First-principles data

trigonal BiCrPaO$_{6}$ [#163] by r²SCAN -> electron effective mass m* 9.70 m₀
hexagonal Ti2AuN (titanium gold nitride) [#194] by r²SCAN -> electronic density of states at the Fermi level N(E$_{F}$) 0.37 per eV per atom
rhombohedral RbSmO$_{2}$ [#166] by r²SCAN -> magnitude of e²qQ/h at the O site 0.270 MHz, highest NQR transition frequency for O 0.081 MHz
monoclinic LaNb$_{7}$O$_{12}$ [#14] by r²SCAN -> elastic modulus c$_{11}$ 345 GPa, elastic modulus c$_{12}$ 112 GPa, elastic modulus c$_{13}$ 121 GPa, elastic modulus c$_{22}$ 243 GPa, elastic modulus c$_{23}$ 140 GPa, elastic modulus c$_{33}$ 308 GPa
rhombohedral BaPuF$_{6}$ [#166] by r2SCAN+U -> net spin moment 0.50 μB/atom
orthorhombic Tl$_{2}$AgCuBr$_{5}$ [#36] by r2SCAN+U+rVV10 -> magnetic moment at the Ag site 0.03 μ_B, magnetic moment at the Cu site 0.18 μ_B
monoclinic Ba$_{4}$AuI$_{2}$Br [#10] by HSE06 -> max. abs. magnetic moment per Au atom (within atomic spheres) 0.13 μ_B
CaN2I2 [C2/m] by r2SCAN+rVV10 -> theoretical energy gap 4.21 eV
monoclinic ordered Sr$_{0.2}$Ca$_{0.8}$Se [#12] by HSE06 -> theoretical energy gap 2.97 eV
monoclinic RhNbO$_{4}$ [#12] by r²SCAN -> electron effective mass m* 0.68 m₀
monoclinic TbAg2O4 (terbium silver oxide) [#15] by r²SCAN -> non-4f contribution to the total magnetic moment 0.00 μB per formula unit
orthorhombic LaCuZn$_{2}$ [#63] by r²SCAN -> formation energy per atom -0.31 eV/atom
monoclinic La$_{2}$CuIrO$_{6}$ [#11] by r2SCAN+U -> DOS at the Fermi level (SOC included) 0.17 per eV per atom
Ba12Au6N [R-3] by r²SCAN -> first-neighbor distance r(Ba–N) 2.81 angstrom, first-neighbor distance r(Ba–Au) 3.17 angstrom
tetragonal V$_{2}$MnNiIr$_{2}$Al$_{2}$ [#115] by r²SCAN -> mean combined spin moment of each V atom and the polarization it induces 1.39 μ_B, mean combined spin moment of each Mn atom and the polarization it induces 2.65 μ_B
Sc4BiAsTe2 [P2/m] by r²SCAN -> incompressibility 70 GPa
Cs2NaPCl6 [Fm-3m] by r2SCAN+rVV10 shifted to the HSE06 gap -> photon energy at which the direct absorption coefficient reaches 10 μm⁻¹ 3.74 eV, direct-transition absorption coefficient α(589 nm) 0.00 per μm, ideal solar cell efficiency for a 0.5 μm thick absorber with direct absorption only 0.6 %
CoRu3 [P-6m2] by r²SCAN -> bare plasma frequency ω$_{pl}$ 7.21 eV, Fermi-surface rms average of v$_{F}$ 5.67 ×10⁵ m/s, ρλ 5.62 ×10⁻¹⁶ Ω m², ω$_{p}$,min 6.93 eV, maximum Drude plasma frequency 7.34 eV, ρλ product along the best axis 5.51 ×10⁻¹⁶ Ω m²
TaNi9Ge2 [P4/mmm] by r²SCAN -> first-neighbor distance r(Ni–Ge) 2.48 angstrom, distance between nearest nickel atoms 2.50 angstrom, first-neighbor distance r(Ta–Ni) 2.53 angstrom
Y2Pd2Cu [C2/m] by r²SCAN -> cell volume per atom 20.1 A^3/atom
orthorhombic SrAgAl$_{2}$Si [#44] by r²SCAN -> volume-normalised absorption cross-section of a small spherical particle in water over 400–700 nm 11 μm²/μm³, volume-normalised absorption cross-section of a small spherical particle in water over 700–1350 nm 6.9 μm²/μm³
SrSO4 [P21/c] by r²SCAN -> first-neighbor distance r(S–O) 1.47 angstrom, first-neighbor distance r(Sr–O) 2.56 angstrom
orthorhombic CsCdAuS$_{2}$ [#67] by r2SCAN+rVV10 -> number of electrons in occupied 5p states per Cs atom 6.0, occupied Cs 5p band center relative to the valence band maximum -8.27 eV, number of electrons in occupied 4d states per Cd atom 10, occupied Cd 4d band center relative to the valence band maximum -7.99 eV, number of electrons in occupied 5d states per Au atom 9.6, occupied Au 5d band center relative to the valence band maximum -3.05 eV
orthorhombic LaGaN [#63] by r²SCAN -> elastic modulus c$_{11}$ 126 GPa, elastic modulus c$_{12}$ 46.0 GPa, elastic modulus c$_{13}$ 51.0 GPa, elastic modulus c$_{22}$ 272 GPa, elastic modulus c$_{23}$ 81.8 GPa, elastic modulus c$_{33}$ 209 GPa